Simulation summary

Within transition-state theory on r2SCAN+rVV10 with RPBE's prefactor, a single Ni adatom at an A-type step on Ni(111) (remark: this method missed its lab check on barriers) is found to have an interlayer mass-transport rate per path, hopping mechanism, downward, at 25 °C of 1200 s⁻¹, an interlayer mass-transport rate per path, hopping mechanism, downward, at 100 °C of 88000 s⁻¹, an interlayer mass-transport rate per path, hopping mechanism, downward, at 250 °C of 1.2e+07 s⁻¹ and an interlayer mass-transport rate per path, hopping mechanism, downward, at 400 °C of 1.9e+08 s⁻¹. a single Ag adatom at a B step (with a triangular microfacet) of Cu(111) was studied in transition-state theory on RPBE with r2SCAN+rVV10's prefactor (remark: the same calculation in r2SCAN+rVV10 missed its lab check on barriers), where its interlayer mass-transport rate per path, hopping mechanism, downward, at 25 °C equals 9.3e+06 s⁻¹, its interlayer mass-transport rate per path, hopping mechanism, downward, at 100 °C equals 1e+08 s⁻¹, its interlayer mass-transport rate per path, hopping mechanism, downward, at 250 °C equals 1.5e+09 s⁻¹ and its interlayer mass-transport rate per path, hopping mechanism, downward, at 400 °C equals 6.8e+09 s⁻¹. a single Ru adatom at an A step (with a square microfacet), with In in every third site of its edge, of Ru(0001) was studied in transition-state theory on PBEsol (remark: the same calculation in r2SCAN+rVV10 missed its lab check on barriers; the adatom is metastable, as it's lower once it enters or rearranges the surface; the added element's arrangement is assumed), where its interlayer mass-transport rate per path, hopping mechanism, downward, at 25 °C equals 1.1e-06 s⁻¹, its interlayer mass-transport rate per path, hopping mechanism, downward, at 100 °C equals 0.0060 s⁻¹, its interlayer mass-transport rate per path, hopping mechanism, downward, at 250 °C equals 110 s⁻¹ and its interlayer mass-transport rate per path, hopping mechanism, downward, at 400 °C equals 25000 s⁻¹. an individual Mo adatom at the Ir(111) B-step with triangular microfacets was studied in transition-state theory on PBEsol with r2SCAN+rVV10's prefactor (remark: the same calculation in r2SCAN+rVV10 missed its lab check on barriers), where its interlayer mass-transport rate per path, hopping mechanism, downward, at 25 °C equals 1400 s⁻¹, its interlayer mass-transport rate per path, hopping mechanism, downward, at 100 °C equals 110000 s⁻¹, its interlayer mass-transport rate per path, hopping mechanism, downward, at 250 °C equals 1.6e+07 s⁻¹ and its interlayer mass-transport rate per path, hopping mechanism, downward, at 400 °C equals 2.5e+08 s⁻¹.